DFT results

When HfO2:(Sr,Nb) in the polar Pca2₁ phase, on 3.12% and 6.25% of cation sites respectively (zero stress, single Hf29Nb2SrO64 SQS, homogeneous polarization switching via the tetragonal phase) is calculated with r2SCAN+rVV10, the cell volume per cation at the saddle point is 33.46 Å3 and the calculated band gap (at the transition state) is 3.72 eV. We ran r2SCAN+rVV10 on the zinc-blende phase of AlN in which calcium substitution for 6.25% of the cations is compensated by vacancies on 2.08% of the nitrogen sublattice (stress-free, Al45Ca3N47 SQS supercell, one configuration) and found that its V per cation is 21.51 Å3. We ran r2SCAN+rVV10 on polar orthorhombic (Pca21) HfO2 with Ba on 3.12% of the cation sites and Nb on 6.25% of the cation sites (stress-free, one quasi-random Hf29Nb2BaO64 cell, uniform polarization reversal with the polar and spacer layers swapping roles) (remark: another path to the same state is lower) and found that its cell volume per cation at the saddle point is 35.48 Å3 and its calculated band gap (at the transition state) is 3.69 eV. We ran r2SCAN+rVV10 on the polar Pca2₁ phase of Hf0.5Zr0.5O2 with 12.5 cat.% Ce ((111) layer under equibiaxial strain of +2%, one Hf14Zr14Ce4O64 special quasi-random cell, domain-wall-free switching with interchange of spacer and polar sublayers) (remark: the band's highest image may be no saddle; another path to the same state is lower) and found that its cell volume per cation at the saddle point is 36.61 Å3 and its calculated band gap (at the transition state) is 2.38 eV. When the polar Pca2₁ phase of HfO2 with 6.25 cat.% Sr and compensating vacancies on 3.12% of O sites ((111) layer under equibiaxial strain of +2%, one Hf30Sr2O62 special quasi-random cell, domain-wall-free switching with interchange of spacer and polar sublayers) is calculated with r2SCAN+rVV10 (remark: the polar phase is strongly distorted), the cell volume per cation at the saddle point is 34.25 Å3 and the calculated band gap (at the transition state) is 4.53 eV. When GaN with 33.3% cation-site Lu doping in the layered-hexagonal (h-BN-type) phase, layers held planar (epitaxially strained to the (0001) plane of the wurtzite phase at +2% biaxial strain, single Ga32Lu16N48 SQS) is calculated with r2SCAN+rVV10, the V per cation is 24.57 Å3, the unit-cell c/a ratio is 1.412 and the mean in-plane stress (tensile positive) is -8.5 GPa. When the polar Pca2₁ phase of Hf0.5Zr0.5O2 with 6.25 cat.% Er and compensating vacancies on 1.56% of O sites ((111) layer, 0% biaxial strain, one quasi-random Hf15Zr15Er2O63 structure, lowest polarization-inversion path found with no constraint on the path, 32 formula units) is calculated with r2SCAN+rVV10 (remark: 4f levels left out), the cell volume per cation at the saddle point is 33.74 Å3 and the calculated band gap (at the transition state) is 4.23 eV. When the polar Pca2₁ phase of HfO2 with 6.25 cat.% Sn ((001) thin film, in-plane biaxial strain -2%, one Hf30Sn2O64 quasirandom supercell, homogeneous ferroelectric switching along the Pbcm path in which O²⁻ penetrates the cation planes) is calculated with r2SCAN+rVV10, the cell volume per cation at the saddle point is 31.97 Å3 and the calculated band gap (at the transition state) is 4.41 eV. We ran r2SCAN+rVV10 on ZrO2:(Ga,V) in the polar Pca2₁ phase, on 3.12% and 3.12% of cation sites respectively (stress-free, single Zr30GaVO64 special quasirandom structure, collective polarization reversal through the Pbcm intermediate with oxygen crossing the cation planes) and found that its cell volume per cation at the saddle point is 32.77 Å3 and its calculated band gap (at the transition state) is 2.10 eV. We ran r2SCAN+rVV10 on layered hexagonal (held flat) GaN with Li on 4.17% of the cation sites and Ta on 4.17% of the cation sites (stress-free, one quasi-random Ga44Li2Ta2N48 cell) and found that its V per cation is 22.32 Å3 and its unit-cell c/a ratio is 1.419. We ran r2SCAN+rVV10 on polar orthorhombic (Pca21) HfO2 with Gd on 6.25% of the cation sites and compensating vacancies on 1.56% of the O sites ((001) film at -2% biaxial strain, one quasi-random Hf30Gd2O63 cell, uniform polarization reversal with oxygen crossing the cation planes, through Pbcm) (remark: 4f levels left out) and found that its cell volume per cation at the saddle point is 32.46 Å3 and its calculated band gap (at the transition state) is 3.48 eV. We ran r2SCAN+rVV10 on the polar Pca2₁ phase of ZrO2 with 6.25 cat.% Er and compensating vacancies on 1.56% of O sites ((001) layer, +2% biaxial strain, one quasi-random Zr30Er2O63 structure, lowest polarization-inversion path found with no constraint on the path, 32 formula units) (remark: 4f levels left out) and found that its cell volume per cation at the saddle point is 35.31 Å3 and its calculated band gap (at the transition state) is 3.83 eV. We ran r2SCAN+rVV10 on wurtzite ZnO alloyed with Na and In at 25% and 25% of the cation sites, respectively (stress-free, Zn24Na12In12O48 SQS supercell, one configuration) and found that its V per cation is 26.05 Å3, its unit-cell c/a ratio is 1.452 and its mean wurtzite u value is 0.4151. When the antipolar Pbca phase of Hf0.5Zr0.5O2 with Ba substituted on 3.12% of the cation sites and 1.56% of the O sites vacant for charge compensation (in-plane lattice fixed to the polar phase's (111) plane at -1% biaxial strain, most stable orientation of this phase, one Zr16Hf15BaO63 special quasirandom structure) is calculated with r2SCAN+rVV10, the V per cation is 33.39 Å3 and the mean in-plane stress (tensile positive) is -2.4 GPa. We ran r2SCAN+rVV10 on wurtzite ZnO:Ge with 2.08% cation-site substitution and 2.08% of cation sites vacant for charge compensation (stress-free, Zn46GeO48 SQS supercell, one configuration) and found that its V per cation is 23.42 Å3, its unit-cell c/a ratio is 1.609 and its mean wurtzite u value is 0.3801. When sphalerite-structure GaN:(Mg,Sn) with 16.7 at.% Mg and 16.7 at.% Sn relative to all cations (stress-free, Ga32Mg8Sn8N48 SQS supercell, one configuration) is calculated with r2SCAN+rVV10, the V per cation is 24.24 Å3. We ran r2SCAN+rVV10 on aluminum and tantalum co-doped ZrO2, antipolar orthorhombic phase (Pbca), at 6.25% and 6.25% of cation sites, respectively (in-plane lattice fixed to the polar phase's (001) plane at -2% biaxial strain, most stable orientation of this phase, one Zr28Al2Ta2O64 special quasirandom structure) and found that its V per cation is 33.21 Å3 and its mean in-plane stress (tensile positive) is 1.4 GPa. When the polar Pca2₁ phase of ZrO2 with 6.25 cat.% La and compensating vacancies on 1.56% of O sites (in-plane lattice fixed to the polar phase's (111) plane at 0% biaxial strain, most stable orientation of this phase, one Zr30La2O63 special quasirandom structure) is calculated with r2SCAN+rVV10, the V per cation is 34.59 Å3 and the mean in-plane stress (tensile positive) is 0.1 GPa. When wurtzite Zn0.67Mg0.33O:Sc with 4.17% cation-site substitution and 2.08% of cation sites vacant for charge compensation (zero stress, single Zn29Mg16Sc2O48 SQS, lowest-energy unconstrained switching path found, 48 f.u. reversed) is calculated with r2SCAN+rVV10, the cell volume per cation at the saddle point is 22.77 Å3, the transition-state c/a ratio is 1.355 and the calculated band gap (at the transition state) is 2.13 eV. When HfO2 in the orthorhombic Pbcn structure with 6.25% Er on the cation sublattice and 1.56% charge-compensating vacancies on the O sublattice (in-plane lattice fixed to the polar phase's (001) plane at -2% biaxial strain, most stable orientation of this phase, one Hf30Er2O63 special quasirandom structure) is calculated with r2SCAN+rVV10, the V per cation is 35.99 Å3 and the mean in-plane stress (tensile positive) is -3.2 GPa. We ran r2SCAN+rVV10 on polar orthorhombic (space group No. 29) HfO2 with Mg on 3.12% of cation sites, compensating V_O on 1.56% and uncompensated V_O on 1.56% of O sites (zero stress, single Hf31MgO62 SQS, homogeneous polarization switching via the tetragonal phase) and found that its cell volume per cation at the saddle point is 33.08 Å3 and its calculated band gap (at the transition state) is 2.09 eV. We ran r2SCAN+rVV10 on orthorhombic antipolar Hf0.5Zr0.5O2 (space group No. 61, Pbca) containing uncompensated oxygen vacancies on 1.56% of the O sublattice (in-plane lattice fixed to the polar phase's (001) plane at +2% biaxial strain, most stable orientation of this phase, one Hf16Zr16O63 special quasirandom structure) and found that its V per cation is 33.92 Å3 and its mean in-plane stress (tensile positive) is 7.7 GPa. When polar orthorhombic (Pca21) ZrO2 with Al on 3.12% of the cation sites and H on 1.56% of the anion sites (stress-free, one quasi-random Zr31AlO63H cell, uniform polarization reversal through the tetragonal structure) is calculated with r2SCAN+rVV10, the cell volume per cation at the saddle point is 33.85 Å3 and the calculated band gap (at the transition state) is 4.42 eV. When antipolar orthorhombic (Pbca) HfO2 with Ti on 12.5% of the cation sites (clamped to the polar phase's (111) plane at 0% biaxial strain, in its own lowest orientation, one quasi-random Hf28Ti4O64 cell) is calculated with r2SCAN+rVV10, the V per cation is 32.34 Å3 and the mean in-plane stress (tensile positive) is 1.2 GPa. We ran r2SCAN+rVV10 on Y-doped polar orthorhombic HfO2 (Pca2₁) with Y on 12.5% of cation sites, compensating vacancies on 3.12% of O sites, and the dopants filling adjacent cation planes normal to b in turn (zero stress, Hf28Y4O62 supercell, homogeneous switching with the polar and spacer layers exchanging roles) and found that its cell volume per cation at the saddle point is 33.78 Å3 and its calculated band gap (at the transition state) is 4.33 eV. When polar orthorhombic (Pca21) Hf0.5Zr0.5O2 with N on 3.12% of the anion sites and compensating vacancies on 1.56% of the O sites ((111) film, +2% biaxial strain, one Hf16Zr16O61N2 SQS) is calculated with r2SCAN+rVV10, the V per cation is 34.41 Å3, the average anion off-centring along the polar direction, relative to the fluorite sites is 0.254 angstrom and the mean in-plane stress (tensile positive) is 6.9 GPa. When wurtzite GaN with Sr on 4.17% of the cation sites and Si on 4.17% of the cation sites (stress-free, one quasi-random Ga44Sr2Si2N48 cell, uniform polarization reversal through the layered hexagonal structure) is calculated with r2SCAN+rVV10, the cell volume per cation at the saddle point is 22.59 Å3, the transition-state c/a ratio is 1.409 and the calculated band gap (at the transition state) is 1.75 eV. When layered hexagonal (held flat) Zn0.67Mg0.33O with Sr on 4.17% of the cation sites (stress-free, one quasi-random Zn30Mg16Sr2O48 cell) is calculated with r2SCAN+rVV10, the V per cation is 22.86 Å3 and the unit-cell c/a ratio is 1.265. We ran r2SCAN+rVV10 on polar orthorhombic (Pca21) ZrO2 with Lu on 6.25% of the cation sites and compensating vacancies on 1.56% of the O sites ((111) film at +2% biaxial strain, one quasi-random Zr30Lu2O63 cell, lowest unconstrained path found for polarization reversal in 32 formula units) and found that its cell volume per cation at the saddle point is 34.63 Å3 and its calculated band gap (at the transition state) is 4.11 eV. When the antipolar Pbca phase of HfO2 with La substituted on 6.25% of the cation sites and 1.56% of the O sites vacant for charge compensation (in-plane lattice fixed to the polar phase's (111) plane at -3% biaxial strain, most stable orientation of this phase, one Hf30La2O63 special quasirandom structure) is calculated with r2SCAN+rVV10, the V per cation is 32.39 Å3 and the mean in-plane stress (tensile positive) is -13.3 GPa. When wurtzite GaN alloyed with Zn and Si at 8.33% and 8.33% of the cation sites, respectively ((0001) layer, 0% biaxial strain, one quasi-random Ga40Zn4Si4N48 structure, lowest polarization-inversion path found with no constraint on the path, 48 formula units) is calculated with r2SCAN+rVV10, the cell volume per cation at the saddle point is 22.78 Å3, the transition-state c/a ratio is 1.664 and the calculated band gap (at the transition state) is 1.98 eV. We ran r2SCAN+rVV10 on the polar Pca2₁ phase of Hf0.25Zr0.75O2 with 3.12 cat.% Ti (zero stress, single Zr24Hf7TiO64 SQS, lowest-energy unconstrained switching path found, 32 f.u. reversed) and found that its cell volume per cation at the saddle point is 33.71 Å3 and its calculated band gap (at the transition state) is 3.72 eV.